Computed values

Compound  Symmetry  Case  Method  Calculated band gap [eV]
VCr  Fd-3m  (111) surface plane, 10.0 Å film  MS-B86bl  0.00
Pt<sub>5</sub>NiGeSi<sub>2</sub>  Amm2  (010) surface plane, 5.8 Å film  HSE06  0.00
Mg2Zn3Al2  C2/m  (110) surface, 11.1 Å film  PBEsol  0.00
Ba<sub>4</sub>SbBr<sub>5</sub>  C2/m  (010) surface plane, 9.8 Å film  PBEsol+D3(BJ)  1.27
Au<sub>3</sub>In<sub>3</sub>S<sub>3</sub>TeSe<sub>2</sub>  Cm  -  GAM  0.00
Sc3GeS2  P-3m1  -  HSE12s  0.00
Pd<sub>3</sub>Ni  P6<sub>3</sub>/mmc  (0001) surface plane, 4.4 Å film  PBEsol  0.00
Sc4PdZnGa2  -  (11-20)-oriented slab, ~9 Å thick ({110} of the parent cubic lattice), outermost Ga replaced by Sn  HSE06  0.00